Computed values

[RPBE//rev-vdW-DF2] the reaction CH3OH* → CH3O* + H* on Mo(110) precovered with 8.9 Cl per nm², 1.12 nm² cell: ETS relative to the gas-phase reactant = 1.69 eV